{"formula": "Mn3Pt12Cu", "sg": "P4/mmm", "xc": "hybrid DFT (HSE06)", "heat of formation [eV atom⁻¹]": -0.49}
{"formula": "Rb4CdAs2", "sg": "No. 166", "xc": "DFT (r2SCAN)", "heat of formation [eV atom⁻¹]": -0.54}
{"formula": "AgMn2GaTe4", "sg": "I-42m", "xc": "MACE-MPA-0 (machine-learned potential)", "remark": "not the ground state", "heat of formation [eV atom⁻¹]": -0.25}
{"formula": "SnTa2Te5Se", "sg": "No. 8", "xc": "rVV10", "heat of formation [eV atom⁻¹]": -0.25}
{"formula": "Li3AsSSe3", "sg": "No. 38", "case": "Cm order with 42% unlike pairs", "xc": "MACE-MPA-0 (machine-learned potential)", "remark": "doubtful: it relaxed to a cell whose proportions differ from the given one's by over 8%", "heat of formation [eV atom⁻¹]": -0.61}
{"formula": "V3SSe5", "sg": "No. 8", "xc": "PET-OMat-S (machine-learned potential)", "remark": "doubtful: it includes the strain energy of another functional's geometry", "heat of formation [eV atom⁻¹]": -0.73}
{"formula": "NaFeSb2O6", "sg": "No. 146", "xc": "DFT (r2SCAN)", "remark": "not the ground state", "heat of formation [eV atom⁻¹]": -1.60}
{"formula": "CAl4Cl6O", "sg": "No. 160", "xc": "r2SCAN+D3(BJ)", "heat of formation [eV atom⁻¹]": -1.06}
{"formula": "FeBi6O12", "sg": "No. 148", "xc": "DFT-PBEsol", "heat of formation [eV atom⁻¹]": -1.20}
{"formula": "MgSbAlTe4", "sg": "No. 82", "xc": "DFT (r2SCAN)", "heat of formation [eV atom⁻¹]": -0.43}
{"formula": "TaW2CN2", "sg": "No. 156", "xc": "WC", "remark": "doubtful: it includes the strain energy of another functional's geometry", "heat of formation [eV atom⁻¹]": -0.55}
{"formula": "Ba4Ge3O10", "sg": "No. 139", "xc": "DFT (r2SCAN)", "heat of formation [eV atom⁻¹]": -2.46}
{"formula": "FePt4Pd4", "sg": "No. 139", "xc": "DFT (r2SCAN)", "remark": "doubtful: it includes the strain energy of another functional's geometry", "heat of formation [eV atom⁻¹]": -0.14}
{"formula": "CdScPdNi", "sg": "No. 216", "xc": "DFT-PBEsol", "heat of formation [eV atom⁻¹]": -0.49}
{"formula": "Ru4IrRh3Co6", "sg": "No. 6", "xc": "DFT-PBEsol", "heat of formation [eV atom⁻¹]": 0.11}
{"formula": "ScNi2Cd", "sg": "Fm-3m", "xc": "DFT-PBEsol", "heat of formation [eV atom⁻¹]": -0.31}
{"formula": "C8H21NO4Se", "sg": "No. 2", "xc": "r2SCAN+D3(BJ)", "remark": "doubtful: it includes the strain energy of another functional's geometry", "heat of formation [eV atom⁻¹]": -0.36}
{"formula": "mu-Ta7Ni6", "xc": "MACE-MPA-0 (machine-learned potential)", "heat of formation [eV atom⁻¹]": -0.27}
{"formula": "Mn3Co4Pd", "sg": "No. 115", "xc": "PET-OMat-S (machine-learned potential)", "heat of formation [eV atom⁻¹]": 0.06}
{"formula": "Lu5Ru4In", "sg": "No. 123", "xc": "DFT-PBEsol", "heat of formation [eV atom⁻¹]": -0.43}
{"formula": "HfNi4S4", "sg": "No. 121", "xc": "AM05", "heat of formation [eV atom⁻¹]": -0.49}
{"formula": "Ce2PtRh5B2", "sg": "I4/mmm", "xc": "DFT (r2SCAN)", "remark": "doubtful: it includes the strain energy of another functional's geometry", "heat of formation [eV atom⁻¹]": -0.77}
{"formula": "Pt2ZnSi2", "sg": "No. 12", "xc": "DFT (r2SCAN)", "heat of formation [eV atom⁻¹]": -0.54}
{"formula": "Hf2TaW6", "sg": "C2/m", "xc": "DFT (r2SCAN)", "heat of formation [eV atom⁻¹]": 0.05}